In4Ga3P6As in R3m, No. 160, Ge substituting for P (site 1 of 6), substituted fraction x = 1/18; MS1 (remark: doubtful: it includes the strain energy of another functional's geometry); ΔE_sub 1.21 eV
Ba2Ti5O9 in P4/mmm, neutral Ti vacancy (6-fold site), 32-atom cell; HSE06; DOS near EF (about ±0.4 eV) 0.175 states/eV per atom
Au2Al, film, in (001) orientation,, thickness of about 11 Å, with substitution of the outermost Au by Cu; PBEsol; ⟨dNN⟩ 2.558 Å; distance from a substituted site to the nearest host atom in the film 2.494 Å
Hg2Zn3Te5(0 1 0) surface in Cm, No. 8, 4.4 Å thin film; HSE06; IP 5.72 eV